First-principles data

We ran SevenNet-l3i5 (machine-learned potential) on triclinic AgAlSTe [P1, no. 1] (P1 order with 58% unlike pairs) and found that its shear modulus (Hill average) is 14.84 GPa, its Young's modulus (Hill average) is 40.20 GPa, its highest zone-centre vibration of the computed cell is 404.3 cm⁻¹, its energy relative to the I212121 order is -1.411 meV/atom, its Poisson's ratio (Hill average) is 0.354 and its longitudinal speed of sound in a polycrystal is 3.758 km/s. When tetragonal V₂Mn₄GeSi [P4/mmm, no. 123] is calculated with PET-OMat-S (machine-learned potential), the shear modulus (Hill average) is 94.79 GPa, the Young's modulus (Hill average) is 244.1 GPa, the elastic constant C11 is 310.1 GPa, the elastic constant C12 is 110.8 GPa, the elastic constant C13 is 129.9 GPa and the elastic constant C33 is 371.8 GPa.